Calculated properties

aqueous cleavage of the Si-H bond of Si(AsH2)(SiH3)(OH)-H (a cluster model of silicon with arsenic) by water, model with 3 extra explicit waters, reacting associatively in pure water / B3LYP-D4/C-PCM (remark: this method missed its lab check) / Gibbs free energy increase at 25 °C between the two points that define the ωB97M-V barrier: 107.3 kJ mol⁻¹
the aqueous cleavage of the Si-O bond of SiF3-OSiF3 (a cluster model of SiO2) by F⁻, 3 further explicit waters, etchant at 1 mol/L, associative path / B3LYP-D4/C-PCM (remark: this method missed its lab check) / Gibbs free energy increase at 25 °C between the two points that define the ωB97M-V barrier: 41.1 kJ mol⁻¹
aqueous oxidation of the Si-Si bond of SiH(OSiH3)(SiH3)-SiH3 (a cluster model of silicon's native oxide) by HO2⁻, microsolvated by 3 additional H2O, c(etchant) = 1 mol/L, oxidation in multiple steps / B3LYP-D4/C-PCM (remark: this method missed its lab check) / Gibbs free energy increase at 25 °C between the two points that define the ωB97M-V barrier: 35.0 kJ mol⁻¹
the aqueous cleavage of the Si-O bond of Si(CH3)3-OSiH3 (a cluster model of a low-k organosilicate) by water (helped by acetic acid), 3 further explicit waters, etchant at 1 mol/L, direct path with no adduct / B3LYP-D4/C-PCM (remark: this method missed its lab check) / Gibbs free energy increase at 25 °C between the two points that define the ωB97M-V barrier: 110.0 kJ mol⁻¹
aqueous cleavage of the Si-Si bond of Si(OH)3-SiH2BH3⁻ (a cluster model of boron-doped silicon) by HF, explicit solvation by 3 further H2O, 1 mol dm⁻³ etchant, by an associative mechanism / B3LYP-D4/C-PCM (remark: this method missed its lab check) / Gibbs free energy increase at 25 °C between the two points that define the ωB97M-V barrier: 187.8 kJ mol⁻¹
OH⁻-mediated Si–N bond scission in the SiBN model cluster Si(OH)3-NHBH2 in water, explicit solvation by 3 further H2O, 1 mol dm⁻³ etchant, by an associative mechanism / B3LYP-D4/C-PCM (remark: this method missed its lab check; ωB97M-V's Si-N barriers are far below those from measured etch rates) / Gibbs free energy increase at 25 °C between the two points that define the ωB97M-V barrier: 90.0 kJ mol⁻¹
H3O⁺-mediated Si–N hydrolysis in the SiN_x cluster model Si(NH2)F2-NH2 in aqueous acid, explicit solvation by 3 further H2O, 1 mol dm⁻³ etchant, by an associative mechanism / B3LYP-D4/C-PCM (remark: this method missed its lab check; another path, with a much lower barrier, may be taken instead; ωB97M-V's Si-N barriers are far below those from measured etch rates) / Gibbs free energy increase at 25 °C between the two points that define the ωB97M-V barrier: 58.9 kJ mol⁻¹
the aqueous cleavage of the Ge-H bond of Ge(OH)3-H by OH⁻, 3 further explicit waters, etchant at 1 mol/L, associative path / B3LYP-D4/C-PCM (remark: this method missed its lab check; ωB97M-V's barriers for Ge and SiGe are far above those from measured etch rates) / Gibbs free energy increase at 25 °C between the two points that define the ωB97M-V barrier: 108.9 kJ mol⁻¹
aqueous-phase hydrolysis of the Si–O linkage in Si(CH3)(OH)2-OSiH3, a cluster mimicking a low-dielectric-constant organosilicate, with the assistance of HF, 3 more waters included explicitly, 1 mol dm⁻³ etchant, proceeds directly with no adduct / B3LYP-D4/C-PCM (remark: this method missed its lab check) / Gibbs free energy increase at 25 °C between the two points that define the ωB97M-V barrier: 103.5 kJ mol⁻¹
aqueous Si–Ge oxidation reaction between H2O2 and the Si(GeH3)2(OH)–GeH3 molecular cluster model of SiGe, microsolvated by 3 additional H2O, c(etchant) = 1 mol/L, oxidation in multiple steps / B3LYP-D4/C-PCM (remark: this method missed its lab check; ωB97M-V's barriers for Ge and SiGe are far above those from measured etch rates) / Gibbs free energy increase at 25 °C between the two points that define the ωB97M-V barrier: 81.6 kJ mol⁻¹
cleavage of the In–N bond by HCl in water for the In(OH)F(H2O)-NHIn(OH)2(H2O) cluster model of InN, 3 more waters included explicitly, 1 mol dm⁻³ etchant with its components already associated, metal first takes up the new ligand / B3LYP-D4/C-PCM (remark: this method missed its lab check; the metal has fewer neighbors than in many solids, so may react far more easily than its film; the metal may hold too few waters; ωB97M-V's barriers on metals are below measured ones; forms with a further bridge, which can be much lower, were left out) / Gibbs free energy increase at 25 °C between the two points that define the ωB97M-V barrier: 68.1 kJ mol⁻¹
aqueous cleavage of the Ti-N bond of Ti(NH2)3-NHTi(NH2)3 (a cluster model of a nitrogen-rich nitride of Ti) by HO2⁻ (keeping its O-O bond), 3 more waters included explicitly, 1 mol dm⁻³ etchant, proceeds directly with no adduct / B3LYP-D4/C-PCM (remark: this method missed its lab check; the metal has fewer neighbors than in many solids, so may react far more easily than its film; the metal may hold too few waters; ωB97M-V's barriers on metals are below measured ones; forms with a further bridge, which can be much lower, were left out) / Gibbs free energy increase at 25 °C between the two points that define the ωB97M-V barrier: 46.5 kJ mol⁻¹
H3PO4-mediated hydrolytic Si-O cleavage of Si(OH)3-OB(OH)2 (a cluster representing borosilicate glass) in water, explicit solvation by 3 further H2O, 1 mol dm⁻³ etchant, by an associative mechanism / B3LYP-D4/C-PCM (remark: this method missed its lab check) / Gibbs free energy increase at 25 °C between the two points that define the ωB97M-V barrier: 67.9 kJ mol⁻¹
Ge–Si bond oxidation in GeH3-SiH3 (SiGe model cluster) by aqueous HO2⁻, microsolvated by 3 additional H2O, c(etchant) = 1 mol/L, oxidation in multiple steps / B3LYP-D4/C-PCM (remark: this method missed its lab check; ωB97M-V's barriers for Ge and SiGe are far above those from measured etch rates) / Gibbs free energy increase at 25 °C between the two points that define the ωB97M-V barrier: 53.6 kJ mol⁻¹
HF2⁻-induced Si–Si cleavage of SiH(SiH3)(OH)-SiH3 in water (cluster model for Si), explicit solvation by 3 further H2O, 1 mol dm⁻³ etchant, by an associative mechanism / B3LYP-D4/C-PCM (remark: this method missed its lab check) / Gibbs free energy increase at 25 °C between the two points that define the ωB97M-V barrier: 86.8 kJ mol⁻¹
Si cluster model SiH(SiH3)2-H undergoing Si-H oxidation by aqueous HO2⁻, 1 further explicit water, etchant at 1 mol/L, multistep oxidation / B3LYP-D4/C-PCM (remark: this method missed its lab check; with so few waters the separated reactants lie too high, so the etchant seems too reactive) / Gibbs free energy increase at 25 °C between the two points that define the ωB97M-V barrier: 69.8 kJ mol⁻¹
HF2⁻-mediated Ge–Si bond scission in the SiGe model cluster GeHF2-SiH3 in water, explicit solvation by 3 further H2O, 1 mol dm⁻³ etchant, by an associative mechanism / B3LYP-D4/C-PCM (remark: this method missed its lab check; B3LYP-D4 and ωB97M-V disagree, so the saddle may be misplaced; ωB97M-V's barriers for Ge and SiGe are far above those from measured etch rates) / Gibbs free energy increase at 25 °C between the two points that define the ωB97M-V barrier: 179.3 kJ mol⁻¹
the aqueous cleavage of the Al-N bond of Al(OH)2(H2O)-NHAl(OH)2(H2O) (a cluster model of AlN) by HF, 3 further explicit waters, etchant at 1 mol/L, a path on which the metal first binds the new group / B3LYP-D4/C-PCM (remark: this method missed its lab check; the metal has fewer neighbors than in many solids, so may react far more easily than its film; the metal may hold too few waters; ωB97M-V's barriers on metals are below measured ones; forms with a further bridge, which can be much lower, were left out) / Gibbs free energy increase at 25 °C between the two points that define the ωB97M-V barrier: 56.3 kJ mol⁻¹
Si–N bond-breaking reaction between H2SO4 and Si(OH)3-NHSiH3 (silicon nitride in the cluster approximation) under aqueous conditions, 3 more waters included explicitly, 1 mol dm⁻³ etchant with its components already associated, proceeds associatively / B3LYP-D4/C-PCM (remark: this method missed its lab check; ωB97M-V's Si-N barriers are far below those from measured etch rates) / Gibbs free energy increase at 25 °C between the two points that define the ωB97M-V barrier: 24.8 kJ mol⁻¹
the aqueous oxidation of the Si-H bond of SiH(SiH3)2-H (a cluster model of silicon) by Br2, 3 further explicit waters, etchant at 1 mol/L, one-step oxidation / B3LYP-D4/C-PCM (remark: this method missed its lab check; rough, as its top isn't a saddle) / Gibbs free energy increase at 25 °C between the two points that define the ωB97M-V barrier: 44.6 kJ mol⁻¹
bond-breaking attack by aqueous OH⁻, with N(CH3)4⁺ present, on the Si–O bond of the low-k SiOCH model cluster Si(OSiH3)2(CH3)–OSiH3, 3 more waters included explicitly, 1 mol dm⁻³ etchant with its components already associated, proceeds associatively / B3LYP-D4/C-PCM (remark: this method missed its lab check) / Gibbs free energy increase at 25 °C between the two points that define the ωB97M-V barrier: 63.5 kJ mol⁻¹
the aqueous cleavage of the Ge-Ge bond of Ge(GeH3)(OH)2-GeH3 (a cluster model of germanium) by water, 3 further explicit waters, in pure water, associative path / B3LYP-D4/C-PCM (remark: this method missed its lab check; ωB97M-V's barriers for Ge and SiGe are far above those from measured etch rates) / Gibbs free energy increase at 25 °C between the two points that define the ωB97M-V barrier: 141.3 kJ mol⁻¹
the aqueous cleavage of the Ge-H bond of GeH(GeH3)2-H (a cluster model of germanium) by F⁻ with NH4⁺, 3 further explicit waters, etchant at 1 mol/L, its parts already together, direct path with no adduct / B3LYP-D4/C-PCM (remark: this method missed its lab check; ωB97M-V's barriers for Ge and SiGe are far above those from measured etch rates) / Gibbs free energy increase at 25 °C between the two points that define the ωB97M-V barrier: 155.0 kJ mol⁻¹
aqueous cleavage of the In-O bond of In(OH)2(H2O)-OSn(OH)3 (a cluster model of an oxide of In, Ga, Zn or Sn, such as IGZO or ITO) by OH⁻, reactants plus 3 explicit H2O, etchant conc. 1 M, hydrolysis route / B3LYP-D4/C-PCM (remark: this method missed its lab check; the metal has fewer neighbors than in many solids, so may react far more easily than its film; the metal may hold too few waters; ωB97M-V's barriers on metals are below measured ones; forms with a further bridge, which can be much lower, were left out) / Gibbs free energy increase at 25 °C between the two points that define the ωB97M-V barrier: 36.9 kJ mol⁻¹
Ge–H cleavage of GeH(GeH3)2-H by OH⁻ (germanium cluster model, aqueous), 6 more waters included explicitly, 1 mol dm⁻³ etchant, proceeds directly with no adduct / B3LYP-D4/C-PCM (remark: this method missed its lab check; ωB97M-V's barriers for Ge and SiGe are far above those from measured etch rates) / Gibbs free energy increase at 25 °C between the two points that define the ωB97M-V barrier: 119.5 kJ mol⁻¹
the aqueous cleavage of the Si-Cl bond of SiH(SiH3)2-Cl (a cluster model of silicon after a halogen's etch) by HF, 3 further explicit waters, etchant at 1 mol/L, associative path / B3LYP-D4/C-PCM (remark: this method missed its lab check) / Gibbs free energy increase at 25 °C between the two points that define the ωB97M-V barrier: 40.5 kJ mol⁻¹
the aqueous oxidation of the Ge-H bond of GeH3-H by H2O2, 3 further explicit waters, etchant at 1 mol/L, one-step oxidation / B3LYP-D4/C-PCM (remark: this method missed its lab check; B3LYP-D4 and ωB97M-V disagree, so the saddle may be misplaced; ωB97M-V's barriers for Ge and SiGe are far above those from measured etch rates) / Gibbs free energy increase at 25 °C between the two points that define the ωB97M-V barrier: 120.4 kJ mol⁻¹
aqueous silicon–hydrogen bond oxidation in the Si(SiH3)(OH)2–H cluster model of Si with H2O2 as the oxidizer, microsolvated by 3 additional H2O, c(etchant) = 1 mol/L, oxidation in multiple steps / B3LYP-D4/C-PCM (remark: this method missed its lab check) / Gibbs free energy increase at 25 °C between the two points that define the ωB97M-V barrier: 102.5 kJ mol⁻¹
wet-etch reaction in which aqueous F⁻ breaks the Si-Si bond of silicon modeled as a Si(SiH3)2(OH)-SiH3 cluster, 1 further explicit water, etchant at 1 mol/L, associative path / B3LYP-D4/C-PCM (remark: this method missed its lab check; B3LYP-D4 and ωB97M-V disagree, so the saddle may be misplaced; with so few waters the separated reactants lie too high, so the etchant seems too reactive) / Gibbs free energy increase at 25 °C between the two points that define the ωB97M-V barrier: 60.6 kJ mol⁻¹
the aqueous oxidation of the Ge-Ge bond of GeH2(OH)-GeH3 (a cluster model of germanium) by H2O2, 3 further explicit waters, etchant at 1 mol/L, multistep oxidation / B3LYP-D4/C-PCM (remark: this method missed its lab check; ωB97M-V's barriers for Ge and SiGe are far above those from measured etch rates) / Gibbs free energy increase at 25 °C between the two points that define the ωB97M-V barrier: 136.3 kJ mol⁻¹
OH⁻-induced Si–Si cleavage of SiH2(OH)-SiF3 in water (cluster model for Si), explicit solvation by 3 further H2O, 1 mol dm⁻³ etchant, by an associative mechanism / B3LYP-D4/C-PCM (remark: this method missed its lab check) / Gibbs free energy increase at 25 °C between the two points that define the ωB97M-V barrier: 62.9 kJ mol⁻¹
Si-O bond-breaking step in wet etching of Ti silicate by aqueous HF (cluster model Si(OH)3-OTi(OH)3), explicit solvation by 3 further H2O, 1 mol dm⁻³ etchant, by an associative mechanism / B3LYP-D4/C-PCM (remark: this method missed its lab check; the metal has fewer neighbors than in many solids, so may react far more easily than its film; the metal may hold too few waters; forms with a further bridge, which can be much lower, were left out) / Gibbs free energy increase at 25 °C between the two points that define the ωB97M-V barrier: 41.3 kJ mol⁻¹